Q: What does HSE06 give for BaBe2(BO3)2 in No. 70?
A: The calculated min. direct gap is 7.51 eV and the calculated Eg^SOC is 7.37 eV.

Q: What does HSE06 give for cubic In2Ge2O7?
A: The calculated min. direct gap is 3.12 eV and the calculated Eg^SOC is 3.09 eV.
When In2Ge2O7 (C2/m) is measured, the band gap is 4.43 eV.

Task: estimate the HSE06 result for KTl2In3Br6 in C2/m.
Answer: calculated min. direct gap 2.39 eV, calculated Eg^SOC 2.26 eV and calculated direct band gap with SOC 2.27 eV

Q: What does HSE06 give for KPaWO6 in No. 74?
A: The calculated min. direct gap is 3.45 eV, the calculated Eg^SOC is 3.26 eV and the calculated direct band gap with SOC is 3.26 eV.

Task: estimate the HSE06 result for Cs2Np2VSe6 in C2/m.
Answer: calculated min. direct gap 1.45 eV

Task: estimate the HSE06 result for double perovskite Nd2MgTiO6 (remark: 4f levels left out).
Answer: calculated min. direct gap 5.12 eV

Q: What does r²SCAN give for ordered Na1.5Li0.5HfSe3 in No. 12?
A: The calculated min. direct gap is 2.02 eV and the calculated Eg^SOC is 1.67 eV.

Task: estimate the HSE06 result for YAgS2 in Imma.
Answer: calculated min. direct gap 3.19 eV and calculated Eg^SOC 1.78 eV

Q: What does HSE06 give for LiFe(CO3)(SO4) in No. 4?
A: The calculated min. direct gap is 3.33 eV.

Q: What does HSE06 give for NaHf2(AsO4)3 in No. 167?
A: The calculated min. direct gap is 6.20 eV, the calculated Eg^SOC is 6.20 eV and the calculated direct band gap with SOC is 6.20 eV.

Task: estimate the HSE06 result for PtTe2Br in No. 12.
Answer: calculated min. direct gap 0.31 eV, calculated Eg^SOC 0.09 eV and calculated direct band gap with SOC 0.14 eV

Q: What does HSE06 give for Li3Y2NpTe6 in No. 12?
A: The calculated min. direct gap is 1.75 eV.

Task: estimate the r²SCAN+U result for parageorgbokiite (Cu5O2(SeO3)2Cl2).
Answer: calculated min. direct gap 1.82 eV

Task: estimate the r²SCAN+rVV10 result for Mg4ZnO4(OH)2 in No. 164.
Answer: calculated min. direct gap 4.06 eV

Q: What does HSE06 give for KNaHgTe2 in No. 119?
A: The calculated min. direct gap is 0.89 eV, the calculated Eg^SOC is 0.74 eV and the calculated direct band gap with SOC is 0.74 eV.

Q: What does HSE06 give for GdYN2 in R-3m?
A: The calculated min. direct gap is 0.99 eV.

Task: estimate the HSE06 result for Zn2CrTa2O8 in P-1.
Answer: calculated min. direct gap 2.61 eV and calculated Eg^SOC 2.57 eV

Task: estimate the HSE06 result for Rb3NaIrO6 in No. 167.
Answer: calculated min. direct gap 1.33 eV

Q: What does HSE06 give for C14H10N2O in No. 4?
A: The calculated min. direct gap is 2.97 eV and the calculated Eg^SOC is 2.96 eV.

Task: estimate the HSE06 result for PbMnOsO6 in No. 163.
Answer: calculated min. direct gap 0.42 eV

Task: estimate the r²SCAN result for Ca3B2N4 in No. 64.
Answer: calculated min. direct gap 3.30 eV

Task: estimate the HSE06 result for K3Yb(PO4)2 in No. 12.
Answer: calculated min. direct gap 4.46 eV

Q: What does HSE06 give for Ca2CoC in No. 122?
A: The calculated min. direct gap is 0.47 eV.

Task: estimate the r²SCAN result for SrCaBiSbO6 in No. 16.
Answer: calculated min. direct gap 3.11 eV and calculated Eg^SOC 2.23 eV

Q: What does HSE06 give for Ca4ZnCoSi4O14 in No. 81?
A: The calculated min. direct gap is 4.54 eV.

Task: estimate the HSE06 result for Ba3Cr2SbO9 in No. 40.
Answer: calculated min. direct gap 1.09 eV and calculated Eg^SOC 1.04 eV

Q: What does HSE06 give for NaNpS2 in No. 141?
A: The calculated min. direct gap is 1.22 eV.

Q: What does HSE06 give for MgSO3 in No. 62?
A: The calculated min. direct gap is 7.00 eV and the calculated Eg^SOC is 6.64 eV.

Q: What does HSE06 give for Ba2V3O9 in No. 4?
A: The calculated min. direct gap is 3.26 eV.

Task: estimate the HSE06 result for Tl2CuPaSe4 in No. 10.
Answer: calculated min. direct gap 0.85 eV, calculated Eg^SOC 0.69 eV and calculated direct band gap with SOC 0.69 eV

Q: What does HSE06 give for LiPb2GaCl6 in R3?
A: The calculated min. direct gap is 3.88 eV, the calculated Eg^SOC is 2.82 eV and the calculated direct band gap with SOC is 3.06 eV.

Q: What does HSE06 give for Ho3CuSiSe7 in No. 173 (remark: 4f levels left out)?
A: The calculated min. direct gap is 2.63 eV.